First-principles data

LDA gives Au4InY in F-43m, No. 216 a density of 14.15 g/cm^3 and a mean bond length at the Au site for 6-fold coordination of 2.740 Å. r²SCAN predicts that chromium(III) fluoride in R-3c, No. 167 has a density of 3.935 g/cm^3, a ⟨dNN⟩ of 1.913 Å, a unit-cell edge length a of 4.895 Å, a c lattice constant of 13.30 Å and a mean bond length at the Cr site for 6-fold coordination of 1.913 Å. Experiment gives CrF3 (R-3c) a density of 3.8 g/cm³ (288 to 298 K) and a = 4.98, c = 13.22 Å (trigonal).